Q: What does PBE0-D3(BJ)//ωB97X-D3(BJ) give for the gas-phase reaction Si(CH3)2(N(CH3)2)2 + Si(OH)(CH3)(OSiH3)2 → Si(CH3)(OSiH3)2(OSi(CH3)2(N(CH3)2)) + HN(CH3)2 (second reactant: a molecular model of a silanol beside a methyl; surface modeled: a low-k organosilicate) (remark: not checked against measurements; part of the path wasn't followed, so the barrier may be higher)?
A: The activation enthalpy at 298 K (from separated reactants, singlet path) is 25.9 kJ/mol.

Task: estimate the CCSD(T)//PBE0-D3(BJ) result for the gas-phase reaction PdCp(allyl) + NH3 → Pd(allyl)(NH2) + CpH (remark: not checked against measurements; the saddle lies below the separated products; the barrier from the reactants' complex may be much higher).
Answer: activation enthalpy at 298 K (one step, from separated reactants) 90.0 kJ/mol

Q: What does ωB97M-V//PBE0-D3(BJ) give for the gas-phase reaction Sn(OiPr)4 + H2S → Sn(OiPr)3(SH) + iPrOH (remark: not checked against measurements; the barrier from the reactants' complex may be much higher)?
A: The activation enthalpy at 298 K (one step, from separated reactants) is 9.2 kJ/mol, the Gibbs energy of activation at 298 K and 1 bar (one step, from separated reactants) is 51 kJ/mol, the Gibbs energy of activation at 500 K and 1 bar (one step, from separated reactants) is 80 kJ/mol and the Gibbs energy of activation at 700 K and 1 bar (one step, from separated reactants) is 109 kJ/mol.

Task: estimate the r2SCAN-D4//PBE0-D3(BJ) result for the gas-phase reaction Hf(NHMe)4 → HfH(NHMe)3 + HN=CH2 (remark: not checked against measurements; the saddle lies below the separated products).
Answer: activation enthalpy at 298 K (one step) 167.2 kJ/mol

Task: estimate the r2SCAN-D4//ωB97X-D3(BJ) result for the gas-phase reaction Ru(EtCp)(dmpd) + Si(NH2)4 → Ru(NHSi(NH2)3)(EtCp) + Hdmpd (second reactant: a molecular model of an amino group; surface modeled: silicon nitride; Hdmpd: 2,4-dimethyl-1,3-pentadiene, dmpd: 2,4-dimethylpentadienyl) (remark: not checked against measurements; the saddle lies below the separated products).
Answer: activation enthalpy at 298 K (from separated reactants, singlet path) 73.0 kJ/mol

Q: What does r2SCAN-D4//PBE0-D3(BJ) give for the gas-phase reaction Hf(NMe2)3(OtBu) → Hf(NMe2)3(OH) + Me2C=CH2 (remark: not checked against measurements)?
A: The activation enthalpy at 298 K (one step) is 232.3 kJ/mol.

Q: What does r2SCAN-D4//PBE0-D3(BJ) give for the gas-phase reaction RuBr3 + NH3 → RuBr2(NH2) + HBr (remark: not checked against measurements; the saddle lies below the separated products; the products need a change of spin; the barrier from the reactants' complex may be much higher)?
A: The activation enthalpy at 298 K (one step, from separated reactants) is 59.9 kJ/mol.

Q: What does optB88-vdW//PBE0-D3(BJ) give for the gas-phase reaction Al(dmap)(CH3)2 → Al(CH3N(CH3)CH2CH(CH2)O)(CH3) + CH4 (dmap: 1-dimethylamino-2-propoxide) (remark: the same calculation in ωB97M-V missed its lab check on main-group barriers)?
A: The activation enthalpy at 298 K (one step) is 259.7 kJ/mol.

Task: estimate the PBE0-D3(BJ)//ωB97X-D3(BJ) result for the gas-phase protolysis Ir(acac)(CO)2 + N2H4 → Ir(NH2NH)(CO)2 + Hacac (Hacac: acetylacetone (enol), acac: acetylacetonate) (remark: the same calculation in ωB97M-V missed its lab check on activation energies).
Answer: activation enthalpy at 298 K (from separated reactants, singlet path) 79.2 kJ/mol

Task: estimate the ωB97M-V//PBE0-D3(BJ) result for the gas-phase reaction MoF5 + NH3 → MoF4(NH2) + HF (remark: not checked against measurements; the reactants first form a complex; the barrier from the reactants' complex may be much higher).
Answer: activation enthalpy at 298 K (one step, from separated reactants) -3.8 kJ/mol, Gibbs energy of activation at 298 K and 1 bar (one step, from separated reactants) 45 kJ/mol, Gibbs energy of activation at 500 K and 1 bar (one step, from separated reactants) 77 kJ/mol and Gibbs energy of activation at 700 K and 1 bar (one step, from separated reactants) 109 kJ/mol

Task: estimate the ωB97M-V//PBE0-D3(BJ) result for the gas-phase reaction Al(CH3)2Br → Al(CH2)Br + CH4 (remark: this method missed its lab check on main-group barriers).
Answer: activation enthalpy at 298 K (one step) 341.5 kJ/mol

Q: What does CCSD(T)//PBE0-D3(BJ) give for the gas-phase reaction PEt3 → PHEt2 + C2H4 (remark: not checked against measurements)?
A: The activation enthalpy at 298 K (one step) is 302.6 kJ/mol.

Task: estimate the ωB97M(2)//PBE0-D3(BJ) result for the gas-phase reaction Ti(NMe2)4 + H2S → Ti(NMe2)3(SH) + HNMe2 (remark: not checked against measurements; the barrier from the reactants' complex may be much higher).
Answer: activation enthalpy at 298 K (one step, from separated reactants) 2.0 kJ/mol

Task: estimate the r2SCAN-D4//PBE0-D3(BJ) result for the gas-phase reaction P(OMe)3 → PH(OMe)2 + HCHO (remark: not checked against measurements).
Answer: activation enthalpy at 298 K (one step) 245.2 kJ/mol

Task: estimate the ωB97M-V//ωB97X-D3(BJ) result for the gas-phase reaction Ru(C2H5)Cp(CO) + Si(NH2)4 → RuH(NHSi(NH2)3)(C2H5)Cp(CO) (second reactant: a molecular model of an amino group; surface modeled: silicon nitride) (remark: not checked against measurements).
Answer: activation enthalpy at 298 K (from separated reactants, singlet path) 87.6 kJ/mol

Task: estimate the rev-vdW-DF2//PBE0-D3(BJ) result for the gas-phase reaction Ni(Me-amd)2 → Ni(CH3NC(CH3)NCH2) + HMe-amd (HMe-amd: N,N'-dimethylacetamidine, Me-amd: N,N'-dimethylacetamidinate) (remark: the same calculation in ωB97M-V missed its lab check on main-group barriers; the saddle lies below the separated products; a bond opens before this saddle, over an unknown barrier).
Answer: activation enthalpy at 298 K (one step) 182.5 kJ/mol